First-principles data

Q: What does r2SCAN give for Li<sub>5</sub>Tc<sub>3</sub>O<sub>13</sub> (space group P2<sub>1</sub>, no. 4)?
A: The high-frequency dielectric constant ε<sub>∞</sub> (r2SCAN) is 3.10.

Q: What does r2SCAN give for Li<sub>7</sub>Zn<sub>5</sub>Sc<sub>3</sub>S<sub>13</sub> (space group P3m1, no. 156)?
A: The volume per atom is 18.0 Å^3/atom.

Task: estimate the optB86b-vdW result for LuBiPoSe2 (space group R3m).
Answer: crystal density 8.40 g/cm3 and signed distance to the hull of all other phases (positive above) 36 meV/atom

Task: estimate the HSE06+D3 result for MgBrCl (space group P2/m, no. 10).
Answer: calculated energy band gap 6.27 eV